First-principles data

Calculations on the complex formed by substitutional lithium on the gallium site and substitutional indium on the gallium site in wurtzite GaN in P6₃mc, no. 186 (charge -2, Cs symmetry, local vibrational mode: the 9th highest of 9, in a phonon gap) with r2SCAN (remark: its lab check passed, but had no case like this) yield a harmonic isotope shift for ⁷Li → ⁶Li substitution at the defect Li site of 7.6 cm^-1 and an isotopic shift in harmonic frequency on replacing ¹⁴N with ¹⁵N at a site 2.02 Å from the defect's Li of -4.0 cm^-1.
Calculations on the complex formed by a hydrogen interstitial and substitutional boron on the gallium site in ZB GaAs (charge -1, C3v symmetry, local vibrational mode: the highest of 4, mainly a stretch of B-H) with r2SCAN yield a harmonic frequency shift on replacing the defect's hydrogen with deuterium of -651.5 cm^-1, a harmonic isotopic frequency ratio ω_H/ω_D (D substituted for the H atom of the defect) of 1.361 and an isotopic shift Δν in the harmonic approximation (¹⁰B relative to ¹¹B at the B atom of the defect) of 9.4 cm^-1.
Calculations on the complex formed by a fluorine interstitial and substitutional magnesium on the silicon site in 4H-SiC (4H polytype, charge +1, C1 but nearly Cs symmetry, local vibrational mode: the 4th highest of 5, in a phonon gap) with r2SCAN (remark: its lab check passed, but had no case like this; the ground state's spin is unsure) yield a harmonic isotopic frequency shift on replacing ²⁴Mg with ²⁶Mg at the defect's Mg site of -5.7 cm^-1 and a change in harmonic vibrational frequency when carbon-13 replaces one carbon-12 atom 1.46 Å from the defect's fluorine of -7.7 cm^-1.
Calculations on the complex formed by substitutional carbon on the aluminum site and substitutional carbon on the aluminum site in alpha-Al₂O₃ (charge +4, Ci symmetry, local vibrational mode: the 3rd highest of 6, shared by the defect's C and C) with r2SCAN (remark: its lab check passed, but had no case like this) yield a harmonic vibrational frequency shift on substituting ¹³C for both ¹²C atoms of the defect of -38.3 cm^-1.
With r2SCAN, we obtain for the complex formed by a hydrogen interstitial and substitutional nitrogen on the oxygen site in hexagonal GeO₂ (charge +1, C1 symmetry, local vibrational mode: the highest of 3, mainly a stretch of N-H) a harmonic frequency shift on replacing the defect's hydrogen with deuterium of -873.1 cm^-1, a harmonic isotopic frequency ratio ω_H/ω_D (D substituted for the H atom of the defect) of 1.367 and a harmonic ¹⁴N → ¹⁵N isotope shift for the defect N atom of -7.3 cm^-1.
With r2SCAN, we obtain for the complex formed by a hydrogen interstitial and a vacancy on the tungsten sublattice in 2H-WS₂ in P6₃/mmc, no. 194 (2H polytype, at the measured lattice, charge -1, Cs symmetry, local vibrational mode: the 2nd highest of 3, a bend or wag of H across its bond to S) (remark: the ground state's spin is unsure) a harmonic frequency shift on replacing the defect's hydrogen with deuterium of -197.1 cm^-1, a harmonic isotopic frequency ratio ω_H/ω_D (D substituted for the H atom of the defect) of 1.384 and a harmonic isotope shift for ³²S → ³⁴S at an S atom 1.35 Å from the defect's H of -0.7 cm^-1.
With r2SCAN, we obtain for B on Mg's site next to Sc on Mg's site in MgO in Fm-3m (charge 0, C1 symmetry, local vibrational mode: the highest of 2) (remark: its lab check passed, but had no case like this) an isotopic shift Δν in the harmonic approximation (¹⁰B relative to ¹¹B at the B atom of the defect) of 26.7 cm^-1 and a ¹⁶O → ¹⁸O isotope shift of the harmonic frequency for an O atom 1.47 Å from the defect B atom of -12.9 cm^-1.
Calculations on Mg on In's site next to P on In's site in zinc-blende InP in F-43m (charge 0, C1 symmetry, local vibrational mode: the 4th highest of 12 found about its light atoms) with r2SCAN (remark: further local modes may be missing; may lie within the host's longitudinal optical band) yield a harmonic isotopic frequency shift on replacing ²⁴Mg with ²⁶Mg at the defect's Mg site of -2.4 cm^-1.
Calculations on the complex formed by substitutional nitrogen on the oxygen site and substitutional magnesium on the zirconium site in monoclinic ZrO₂ (charge +3, at a 3-fold site of O, C1 symmetry, local vibrational mode: the 3rd highest of 3) with r2SCAN (remark: its lab check passed, but had no case like this) yield a harmonic ¹⁴N → ¹⁵N isotope shift for the defect N atom of -4.4 cm^-1.
With r2SCAN, we obtain for the complex formed by substitutional silicon on the aluminum site and substitutional silicon on the aluminum site in zinc-blende AlAs in F4̄3m, no. 216 (charge 0, Cs symmetry, local vibrational mode: the 3rd highest of 6 found about its light atoms, mostly of atoms other than the defect's Si and Si, in a phonon gap) (remark: its lab check passed, but had no case like this; the defect has a further local mode, which wasn't calculated) an isotopic shift of the harmonic frequency on replacing both ²⁸Si atoms of the defect with ³⁰Si of -0.9 cm^-1.
With r2SCAN, we obtain for the complex formed by substitutional yttrium on the hafnium site and substitutional nitrogen on the oxygen site in ferroelectric orthorhombic HfO₂ (charge 0, at a 3-fold site of O, C1 symmetry, local vibrational mode: the only one) (remark: its lab check passed, but had no case like this; may lie within the host's longitudinal optical band) a harmonic ¹⁴N → ¹⁵N isotope shift for the defect N atom of -14.8 cm^-1 and a ¹⁶O → ¹⁸O isotope shift of the harmonic frequency for an O atom 1.55 Å from the defect N atom of -10.4 cm^-1.
Calculations on the complex formed by substitutional boron on the beryllium site and substitutional boron on the beryllium site in wurtzite BeO (charge -2, C1 symmetry, local vibrational mode: the 2nd highest of 2) with r2SCAN (remark: its lab check passed, but had no case like this) yield a harmonic isotope shift for ¹¹B → ¹⁰B at both B atoms of the defect of 29.6 cm^-1 and a ¹⁶O → ¹⁸O isotope shift of the harmonic frequency for an O atom 1.39 Å from the defect B atom of -18.7 cm^-1.
Calculations on a vacancy of Zn next to interstitial H in zinc-blende ZnSe in F-43m (charge -1, C3v symmetry, local vibrational mode: the highest of 2, mainly a stretch of Se-H) with r2SCAN yield a harmonic frequency shift on replacing the defect's hydrogen with deuterium of -653.0 cm^-1 and a harmonic isotopic frequency ratio ω_H/ω_D (D substituted for the H atom of the defect) of 1.405.
Calculations on the complex formed by substitutional phosphorus on the germanium site and substitutional boron on the germanium site in zinc-blende Si₀.₅Ge₀.₅ (an ordered alloy, charge 0, Cs symmetry, local vibrational mode: the 2nd highest of 10) with r2SCAN yield an isotopic shift Δν in the harmonic approximation (¹⁰B relative to ¹¹B at the B atom of the defect) of 23.4 cm^-1.
With r2SCAN, we obtain for N on Se's site next to O on Se's site in 2H-WSe2 in P63/mmc (2H polytype, at the measured lattice, charge -1, C3v symmetry, local vibrational mode: the 3rd highest of 5, shared by the defect's N and O) a harmonic ¹⁴N → ¹⁵N isotope shift for the defect N atom of -6.7 cm^-1 and an isotopic shift in harmonic frequency when the defect's ¹⁶O is replaced by ¹⁸O of -17.8 cm^-1.
With r2SCAN, we obtain for the complex formed by a hydrogen interstitial and substitutional hafnium on the lanthanum site in hexagonal La₂O₃ (charge +2, C1 symmetry, local vibrational mode: the 2nd highest of 3 found about its light atoms, a bend or wag of H across its bond to O) a harmonic frequency shift on replacing the defect's hydrogen with deuterium of -305.1 cm^-1 and a harmonic isotopic frequency ratio ω_H/ω_D (D substituted for the H atom of the defect) of 1.391.